compound, space group, case, method, remark, ε_∞ (scissor-corrected to the HSE06 gap), ε_static (E_g widened to the HSE06 value)
rhombohedral NaSe₂Sm, "R3̄m, #166", -, "PBEsol, with the gap widened to HSE06's", 4f levels left out, 5.7, 16.6
ZnSe (zinc selenide), -, -, "PBEsol, with the gap widened to HSE06's", -, 6.2, 9.3
monoclinic CdCsKPb, "P2₁/m, #11", carriers: electrons, "PBEsol, with the gap widened to HSE06's", -, 12.3, 18.2
orthorhombic BeO (beryllium oxide), "Pbam, #55", carriers: holes, "PBEsol, with the gap widened to HSE06's", -, 2.8, 6.9
zinc blende boron phosphide, "F4̄3m, #216", carriers: holes, "PBEsol, with the gap widened to HSE06's", -, 8.3, 8.4
CsLuO2, P63/mmc, carriers: electrons, "PBEsol, with the gap widened to HSE06's", -, 3.8, 20.2
2H-LiSe₂Ta, -, carriers: electrons, "PBEsol, with the gap widened to HSE06's", -, 11.5, 14.8
CuAu-type copper gallium sulfide, -, carriers: electrons, "PBEsol, with the gap widened to HSE06's", -, 6.9, 9.5